DFT results

According to HSE06, As_Si in beta-trisilicon tetranitride (charge 0, spin 1/2, about Cs symmetry, nucleus: N with 2 Si at 1.68 to 1.71 Å and 1 As at 1.93 Å, 1.93 Å from the atom with the most spin, mean of 2 alike) (remark: this charge is never the stable one) has a smallest-magnitude principal value of the ¹⁴N hyperfine tensor of 80.9 MHz, a ¹⁴N principal hyperfine coupling constant (middle by magnitude) of 81.0 MHz, a ¹⁴N hyperfine A-tensor eigenvalue with the largest absolute value of 114 MHz and a core contribution to A_iso(¹⁴N) of -9.49 MHz.